We ran DD-r2SCAN on the W–vacancy complex (W<sub>In</sub>–V<sub>Ga</sub>) in InGaZnO<sub>4</sub> (P2/m) (ordered cation arrangement, at the In site with 6 O nearest neighbours, mean distance 2.19 Å, net magnetization 2 μB in charge state +2 and 1 μB in charge state +1) (remark: from an extrapolated curve; such barriers missed their lab check, and real ones can be far lower) and found that its classical electron trapping barrier from configuration-coordinate potential energy curves, defect charge +2 before capture is 0.35 eV and its ΔE<sub>b</sub> for hole capture, q = +1 (classical, from potential energy curves along the configuration coordinate) is 0.04 eV. We ran r2SCAN+rVV10 on a short-circuited TiC(111)/Hf<sub>0.5</sub>Zr<sub>0.5</sub>O<sub>2</sub>(001)/TiC(111) capacitor with a polar Pca2_1 film and Ti-terminated electrodes (8 cation planes thick, ordered alloy, rock-salt TiC strained to fit the film, abrupt single-domain model, polarization counted from cubic fluorite, polarized from bottom to top, with one O moved from the film's outermost layer into the electrode at the top interface, one per 79 Å², neutral cell) (remark: this method missed its lab check; an electrode reconstructed; the defect may be spread over several sites; the film became distorted at an interface) and found that its O transfer energy from the film into the electrode is 0.40 eV. When HI* dissociation to H* + I* on I-precovered (6.9 nm⁻²) Si-terminated NiSi<sub>2</sub>(111) (surface cell area 1.15 nm²) is calculated with harmonic transition-state theory on RPBE//rev-vdW-DF2 (remark: any barrier to entering the layer is left out), the log10(s<sub>r</sub>) at 300 °C, with s<sub>r</sub> the reactive sticking coefficient without blocking by the layer is -10.6. When the reaction SiH2Cl2* → SiHCl2* + H* on Co/Si-terminated CoSi(100) precovered with 3.4 CO per nm² (1.17 nm² cell) is calculated with rev-vdW-DF2 (remark: this method missed its lab check on clean surfaces' barriers; the clean surface's value is doubtful), the transition-state energy relative to that on the clean surface, both referenced to the gas phase is -0.09 eV. We ran hybrid DFT (HSE06) on vanadium (V, which isn't a vacancy) on Si's site next to a vacancy of C in 4H-SiC (P63mc) (4H polytype, charge +1, spin 1, on the hexagonal site of C and the hexagonal site of Si, about C3v symmetry, nucleus: V with 3 C at 2.01 to 2.02 Å, part of the defect and with the most spin) and found that its Voronoi spin population of the atom is 1.764 electrons, its net s-electron spin within the atom's projector augmented-wave sphere is 0.017 electrons, its spin-up minus spin-down p occupation in the atom's PAW sphere is 0.015 electrons and its atomic d spin population ρ<sub>d</sub> (PAW sphere) is 1.619 electrons. When the N_O centre near the interface of Al<sub>2</sub>O<sub>3</sub>-capped GaN(0001) (1.1 Å from the N-face GaN (000-1) interface (interface 2) into the amorphous Al<sub>2</sub>O<sub>3</sub>, bonded to 3 Al) is calculated with DFT (r2SCAN) (remark: one site in one model; shallow levels aren't counted), the lowest-energy charge state with the Fermi level at the GaN valence band edge is 0.00 e and the stable charge state at the CBM of GaN is -1 e. We ran PBE0-D3(BJ)/SMD//B3LYP-D4 on the aqueous cleavage of the Ti-N bond of Ti(OH)3-NHTi(OH)3 (a cluster model of the oxidised surface of a nitride of Ti) by HBr (3 further explicit waters, etchant at 1 mol/L, its parts already together, a path on which the metal first binds the new group) (remark: this method missed its lab check; no saddle was found, so a constrained structure stands in for it; includes the metal's uptake of water; the metal may hold too few waters; forms with a further bridge, which can be much lower, were left out) and found that its free energy of the second transition state (Ti–N bond breaking) relative to the isolated reactants at 25 °C is -18.1 kJ/mol. We ran rev-vdW-DF2 on diffusion of the interstitial C along the coincidence interface of C54 TiSi2(001) with two sheets of graphene (matched at 1:4 surface cells, rotated by 0.1°, graphene strained by -2.8% and -3.4%, with a the shortest axis and c the longest) (remark: the same calculation in r2SCAN missed its lab check; an idealized interface; some host atoms leave their sites in the lowest form) and found that its defect formation energy at the boundary minus that of the same defect in bulk TiSi<sub>2</sub> is -1.42 eV. When an ordered monolayer of the carboxylic acid C19H38O2 (R-COOH → RCOO* + H*, R = octadecyl, H* on a surface anion) on bare GaN(10-10) (4.06 molecules per nm², 2 per cell) is calculated with BEEF-vdW on rev-vdW-DF2 geometries (remark: this kind of calculation missed its lab check; such changes were mostly too negative), the work function shift ΔΦ on coating (vacuum-level step, excluding band bending) is -0.88 eV. We ran DFT (LDA) on Pca2_1 Hf<sub>0.5</sub>Zr<sub>0.5</sub>O<sub>2</sub>:Mg with 3.12% Mg on the cation sublattice and 1.56% compensating plus 1.56% uncompensated V_O on the O sublattice (zero external stress, one special quasi-random Zr<sub>16</sub>Hf<sub>15</sub>MgO<sub>62</sub> cell, domain-wall-free switching with interchange of the spacer and polar layers) (remark: the same calculation in r2SCAN+rVV10 missed its lab check; real films switch at far lower fields) and found that its E<sub>c</sub>,int from the path's maximum slope, forward direction is 9.4 MV/cm and its theoretical intrinsic coercivity from the steepest slope of the polarization-reversal path, backward is 8.6 MV/cm. When CCN(a) → CN(a) + C(a), CoAl(110), Al/Co termination is calculated with r2SCAN+rVV10//rev-vdW-DF2 (remark: not checked against measurements; the slab's lower magnetic state isn't used), the ΔE<sub>r</sub> (each adsorbed species calculated separately) is -1.06 eV. When gaseous GeH3(NHMe) (name: (methylamino)germane) is calculated with binary-encounter-Bethe (BEB) theory on G0W0 levels//ωB97X-D3(BJ) (remark: this method missed its lab check), the maximum total ionisation cross section by electron impact is 10.4 Å². We ran r2SCAN on HSE06 geometries on N on O's site in bixbyite In2O3 (Ia-3) (charge +2, spin 1/2, about C1 symmetry, nucleus: N with 1 O at 1.39 Å and 3 In at 2.29 to 2.32 Å, part of the defect and with the most spin) (remark: in a test radical the isotropic part was over 25% off the all-electron value) and found that its isotropic part of the nitrogen-14 hyperfine tensor is 47.8 MHz and its ¹⁴N dipolar HFCC A<sub>dip</sub> (A∥ = A<sub>iso</sub> + 2A_dip) is 33.7 MHz. We ran DFT (r2SCAN) on vacancy-mediated La diffusion in Ta<sub>2</sub>AlC (P6<sub>3</sub>/mmc) (Al-site substitutional–vacancy pair, vacancy also on the Al site) (remark: this method missed its lab check; an upper bound; diffusion in real samples may be far faster) and found that its Q with thermal equilibrium vacancies (relative to bulk Al) is 3.13 eV. When C diffusion along the coincidence interface of Ir(111) with Si-terminated 3C-SiC(111) (matched at 4:3 surface cells, rotated by 30°, SiC strained by 1.9% and 1.9%) is calculated with RPBE (remark: the same calculation in r2SCAN missed its lab check; an idealized interface), the Arrhenius activation energy for diffusion along [-101], including any point-defect formation term is 1.22 eV, the Arrhenius activation energy for diffusion along [1-21], including any point-defect formation term is 1.22 eV, the activation energy in the easiest direction minus the bulk value is -0.26 eV and the activation energy in the easiest direction minus the bulk value, plus the segregation energy is -1.02 eV. When a Rh-for-Ga substitution in GaAs (charge +2, atom: Ga with 4 As at 2.44 to 2.52 Å, 4.0 Å from the defect) is calculated with HSE06 ΔSCF on r2SCAN geometries (remark: such values missed their lab check, which had only other elements; one k-point can split like atoms by about 0.3 eV), the Ga 2p BE shift vs. pristine crystal is 0.38 eV.